## BiN2F5 [Immm, No. 71], -1.5% (100) biaxial strain
evGW0@r2SCAN results
theoretical smallest valence-to-conduction band gap at the same k-point: 7.271 eV

## gallium aluminum antimonide (Ga2Al5Sb7) [R3m, No. 160], +2% (0001) biaxial strain
HSE06 results
theoretical smallest valence-to-conduction band gap at the same k-point: 0.847 eV

## strontium zinc oxide (Sr3ZnO4) [Amm2, No. 38]
vdW-DF3-opt2 results
theoretical smallest valence-to-conduction band gap at the same k-point: 1.810 eV

## ferroelectric LiNbO3
RS-DDH results
theoretical smallest valence-to-conduction band gap at the same k-point: 5.192 eV
expt.: smallest direct gap = 4.0 eV (single crystal, 298 K, direct transition)

## Mg3Hg2STe4 [R3m, No. 160], uniaxial strain ε = +3% along [1-100]
HSE06 results
theoretical smallest valence-to-conduction band gap at the same k-point: 1.034 eV
strain energy Es: 3.800 meV per atom
axial stress under uniaxial loading (tensile positive): 1.283 GPa

## Na5HF4 [C2/m, No. 12], +1% (010) biaxial strain
rMS-RPBEl results
theoretical smallest valence-to-conduction band gap at the same k-point: 6.046 eV

## cesium rubidium sulfide (CsRb3S2) [P-4m2, No. 115]
DD-r2SCANH results
theoretical smallest valence-to-conduction band gap at the same k-point: 4.075 eV

## Ac2S2Te [P-3m1]
CAM-B3LYP results
theoretical smallest valence-to-conduction band gap at the same k-point: 6.066 eV

## Bi3SbS2Te4 [R3m]
HSE06+D3 results
theoretical smallest valence-to-conduction band gap at the same k-point: 1.049 eV

## AuAgCl6 [P312], +1.5% biaxial strain in the (0001) plane
SCAN+rVV10 results
theoretical smallest valence-to-conduction band gap at the same k-point: 0.705 eV

## perovskite YScO3, uniaxial strain ε = -2% along [001]
HSE12s results
theoretical smallest valence-to-conduction band gap at the same k-point: 6.833 eV
median energy of optical excitations: 10.79 eV

## BiSbOS2 [Cmc21, No. 36]
EV93 results
theoretical smallest valence-to-conduction band gap at the same k-point: 1.260 eV

## monoclinic CBr4 [C2/c]
rVV10 results
theoretical smallest valence-to-conduction band gap at the same k-point: 2.535 eV

## C10H14O4Pt [P-1, No. 2]
HSE12 results
theoretical smallest valence-to-conduction band gap at the same k-point: 4.147 eV
direction-averaged hole mass mh (harmonic mean): 2.168 m₀

## Na2SnBrI3 [I4mm, No. 107], at 6 GPa
HSE06 results
theoretical smallest valence-to-conduction band gap at the same k-point: 0.330 eV
direction-averaged hole mass mh (harmonic mean): 0.034 m₀

## Hg3Zn3Se4Te2 [P3m1, No. 156], +3% (0001) biaxial strain
B3LYP results
remark: doubtful: the k-mesh, or the interpolation on it, may be too coarse
theoretical smallest valence-to-conduction band gap at the same k-point: 0.403 eV

## HfAl2F8 [C2/m]
HSE06 results
theoretical smallest valence-to-conduction band gap at the same k-point: 4.025 eV
direction-averaged hole mass mh (harmonic mean): 2.015 m₀

## MgAsP [Pna21, No. 33]
HSE06 results
theoretical smallest valence-to-conduction band gap at the same k-point: 2.213 eV

## barium strontium bismuth oxide (BaSr2Bi2O6) [I4/mmm, No. 139]
HSE06 results
theoretical smallest valence-to-conduction band gap at the same k-point: 1.970 eV
direction-averaged hole mass mh (harmonic mean): 0.268 m₀

## C3S8 [P-1, No. 2]
M05 results
theoretical smallest valence-to-conduction band gap at the same k-point: 3.260 eV

## aluminum gallium nitride (Al5Ga3N8) [C222, No. 21], uniaxial strain ε = +0.75% along [100]
DD-r2SCANH results
theoretical smallest valence-to-conduction band gap at the same k-point: 4.328 eV

## Cu4Sb4Se3STe4 [Pm, No. 6], -1% (001) biaxial strain
HSE06+D3(BJ) results
theoretical smallest valence-to-conduction band gap at the same k-point: 0.932 eV

## magnesium aluminum hafnium oxide (MgAl2HfO6) [R3, No. 146]
DD-PBE0 results
theoretical smallest valence-to-conduction band gap at the same k-point: 7.925 eV

## C26H16S2 [P2/c, No. 13]
HSE06+D3(BJ) results
theoretical smallest valence-to-conduction band gap at the same k-point: 3.263 eV